First-principles data

1. lutetium aluminum oxide (Lu3AlO6) (Cmc2_1): r2SCAN+rVV10 incompressibility 170 GPa
2. calcium palladium oxide (Ca2PdO4) (I4/mmm): r2SCAN incompressibility 143 GPa
3. Ti-Co-In compound Ti5Co6In (Cmmm): r2SCAN incompressibility 161 GPa
4. Mg5Ga6 (Cmmm): r2SCAN incompressibility 53 GPa
5. Ba2Cu3O5 (Cmmm): r2SCAN+U incompressibility 105 GPa
6. ordered TiIn0.2Al0.8 (P4/mmm): r2SCAN incompressibility 118 GPa
7. TbScGe (I4/mmm): r2SCAN incompressibility 76 GPa
8. Cd5OS4 (I-4m2): r2SCAN incompressibility 67 GPa